Computed values

Ba2CuN2 [No. 139] / vdW-DF3-opt1 / D(E) averaged from about 0.4 eV below to about 0.4 eV above E_F: 0.586 states/eV per atom
Ta2WN3 [No. 143] / r2SCAN meta-GGA / D(E) averaged from about 0.4 eV below to about 0.4 eV above E_F: 0.364 states/eV per atom
1T-SiTe2 [No. 164], Si-site Ag (Ag_Si), site fraction 1/9 / vdW-DF-C09 / D(E) averaged from about 0.4 eV below to about 0.4 eV above E_F: 0.418 states/eV per atom
CoPtZn2 [No. 225], Zn-site Ga (Ga_Zn), site fraction 1/16 / DFT (PBEsol) (remark: doubtful) / D(E) averaged from about 0.4 eV below to about 0.4 eV above E_F: 0.611 states/eV per atom
CaMg3Al8 [No. 156], Al-site Ge (Ge_Al) (site 4 of 4), site fraction 1/24 / DFT-LDA / D(E) averaged from about 0.4 eV below to about 0.4 eV above E_F: 0.419 states/eV per atom
HfPt2NiSi4 [No. 6] / BLYP / D(E) averaged from about 0.4 eV below to about 0.4 eV above E_F: 0.357 states/eV per atom
Y4FeGa12 [No. 229], neutral Y interstitial (Y_i), 34-site supercell / HSE06 hybrid DFT / D(E) averaged from about 0.4 eV below to about 0.4 eV above E_F: 0.295 states/eV per atom / spin polarisation near the Fermi level: -7.98 % / max. atomic spin moment m_s: 2.569 Bohr magnetons
CuAl3 [No. 164] / DFT-LDA / D(E) averaged from about 0.4 eV below to about 0.4 eV above E_F: 0.357 states/eV per atom
Ti2TaNb3 [P-1] / r2SCAN+D3(BJ)-ATM / D(E) averaged from about 0.4 eV below to about 0.4 eV above E_F: 1.381 states/eV per atom
HfCoNiZn [No. 216] / DFT (PBEsol) / D(E) averaged from about 0.4 eV below to about 0.4 eV above E_F: 0.698 states/eV per atom
MoNi3 [No. 194], Mo-site Co (Co_Mo), site fraction 1/6 / optPBE-vdW / D(E) averaged from about 0.4 eV below to about 0.4 eV above E_F: 1.016 states/eV per atom / spin polarisation near the Fermi level: -12.88 % / total spin magnetic moment of the cell: 2.744 Bohr magnetons / max. atomic spin moment m_s: 1.710 Bohr magnetons
Ca2Ag3Ga4Al [No. 115], neutral Ag vacancy (V_Ag) (5-fold site), 30-site supercell / DFT-LDA / D(E) averaged from about 0.4 eV below to about 0.4 eV above E_F: 0.448 states/eV per atom
ZrNbCN [No. 156], neutral N interstitial (N_i), 36-site supercell / r2SCAN meta-GGA / D(E) averaged from about 0.4 eV below to about 0.4 eV above E_F: 0.232 states/eV per atom
WAl5 [P6322], Pb substituting for W, 1 in 8 / DFT (PBEsol) / D(E) averaged from about 0.4 eV below to about 0.4 eV above E_F: 0.307 states/eV per atom
Mo3VS4Se4 [No. 44] / GFN1-xTB (tight binding) (remark: doubtful: it relaxed to a cell whose proportions differ from the given one's by over 8%) / D(E) averaged from about 0.4 eV below to about 0.4 eV above E_F: 0.538 states/eV per atom
Hf4N5 [No. 87], N-site B (B_N) (4-fold site), site fraction 1/20 / DFT (PBEsol) / D(E) averaged from about 0.4 eV below to about 0.4 eV above E_F: 0.197 states/eV per atom